Within RPBE, NbSi₂ (P6₂22) (C40 structure, in tension along [2-1-10], other stresses relaxed) (remark: not checked against measurements) is found to have an ε_eng at peak tensile stress of 17.5 %.
IrSi (Pnma) (MnP-type structure, axes b < a < c, in tension along [001], other stresses relaxed) was studied in DFT (r2SCAN) (remark: not checked against measurements), where its ε_eng at peak tensile stress equals 17.5 %.
Si3N4 (P31c) (α-Si3N4-type structure, in tension along [2-1-10], other stresses relaxed) was studied in RPBE (remark: not checked against measurements), where its ε_eng at peak tensile stress equals 18.1 %.
Within RPBE, BaTiO₃ (P4mm) (tetragonal perovskite structure, in tension along [101], other stresses relaxed) (remark: not checked against measurements; in r2SCAN the structure is unstable, or nearly so, even before it's strained; the structure may change to another form before the highest stress; the functionals may not fail in the same way; earlier instabilities weren't tested; the crystal gives way abruptly) is found to have an ε_eng at peak tensile stress of 5.3 %.
Within DFT (PBEsol), ZrO₂ (P4₂/nmc) (tetragonal structure, in tension along [100], other stresses relaxed) (remark: not checked against measurements; the functionals may not fail in the same way; in r2SCAN an instability sets in before the peak) is found to have an ε_eng at peak tensile stress of 35 %.
Within RPBE, CoSi (P2₁3) (B20 structure, in tension along [100], other stresses relaxed) (remark: not checked against measurements) is found to have an ε_eng at peak tensile stress of 25 %.
MgAl2O4 (Fd-3m) (spinel structure, in tension along [110], other stresses relaxed) was studied in RPBE (remark: not checked against measurements; in r2SCAN an instability sets in before the peak), where its ε_eng at peak tensile stress equals 32.5 %.
SiC (P6₃mc) (wurtzite structure, in tension along [0001], other stresses relaxed) was studied in DFT (r2SCAN) (remark: not checked against measurements), where its ε_eng at peak tensile stress equals 15 %.
Within DFT (PBEsol), ZnSe (F-43m) (in tension along [111], other stresses relaxed) (remark: not checked against measurements) is found to have an ε_eng at peak tensile stress of 15 %.
Mo₃Al (Pm3̄n) (Cr3Si-type structure, in tension along [110], other stresses relaxed) was studied in DFT (PBEsol) (remark: not checked against measurements), where its ε_eng at peak tensile stress equals 22.5 %.
Pd (Fm3̄m) (in tension along [100], other stresses relaxed) was studied in DFT (PBEsol) (remark: not checked against measurements; in r2SCAN an instability sets in before the peak), where its ε_eng at peak tensile stress equals 37.5 %.
LiF (Fm3̄m) (in tension along [111], other stresses relaxed) was studied in RPBE (remark: not checked against measurements; in r2SCAN an instability sets in before the peak), where its ε_eng at peak tensile stress equals 45 %.
NiGe (Pnma) (MnP-type structure, axes b < a < c, in tension along [100], other stresses relaxed) was studied in RPBE (remark: not checked against measurements), where its ε_eng at peak tensile stress equals 25 %.
HfO2 (Pca21) (polar orthorhombic structure, axes b < c < a, in tension along [001], other stresses relaxed) was studied in DFT (PBEsol) (remark: not checked against measurements; the functionals may not fail in the same way), where its ε_eng at peak tensile stress equals 9.2 %.